With r2SCAN+rVV10, we obtain for a film of V2AlC (0001) on GdAlO3 (100) a shortest interatomic distance across the interface of 1.89 Å and an interface dipole (ID) of 1.66 eV.
Calculations on Fd-3m YIr2(111) on R-3m PdCoO2(0001) with r2SCAN+rVV10 yield a work of separation per unit area of 4.62 J/m^2, a shortest interatomic distance across the interface of 1.96 Å and a V_CPD of -4.22 eV.
Calculations on R3m InSe(0001) on Fm-3m MgO(100) with r2SCAN+rVV10 with HSE06 band edges yield a valence band offset of InSe with respect to MgO of 0.88 eV and a conduction band offset of InSe with respect to MgO of -4.69 eV.
With DFT (r2SCAN), we obtain for NbPt2/AlN (000-1) an interfacial energy of 2.28 J/m^2.
With r2SCAN+rVV10, we obtain for a film of LaZn (110) on Y2SiO5 (20-1) a shortest interatomic distance across the interface of 2.34 Å and an interface dipole (ID) of 0.57 eV.
With DFT (r2SCAN), we obtain for V on Si(111) an interfacial energy of -0.30 J/m^2.
With r2SCAN+rVV10, we obtain for CoAl(110) on TiO2(001) (anatase structure) (remark: this method failed its lab check) an interface separation energy of 1.35 J/m^2, a W_adh (upper limit 2 × metal surface energy) of 1.35 J/m^2 and a Young contact angle θY of 120 °.
With r2SCAN with HSE06 band edges, we obtain for ZrNi2Ga on CdSe(000-1) (remark: this method failed its lab check) an electron barrier height of 0.41 eV and a hole barrier height of 1.00 eV.
Calculations on Ta2Si/GaN (000-1) with DFT (r2SCAN) yield an interfacial energy of 1.85 J/m^2.
With r2SCAN+rVV10 with HSE06 band edges, we obtain for P-3m1 SnS2(0001) on I-42m Zr3GeO8(101) a valence band offset of SnS2 with respect to Zr3GeO8 of -0.24 eV and a conduction band offset of SnS2 with respect to Zr3GeO8 of -3.67 eV.
Calculations on a NbFeSb (100)/MgO (100) heterostructure with r2SCAN+rVV10 with HSE06 band edges yield a valence band offset of NbFeSb with respect to MgO of 2.64 eV and a conduction band offset of NbFeSb with respect to MgO of -2.80 eV.
Calculations on Ho/6H-SiC (000-1) with r2SCAN with HSE06 band edges (remark: this method failed its lab check; 4f levels left out) yield an electron barrier height of 1.92 eV and a hole barrier height of 0.99 eV.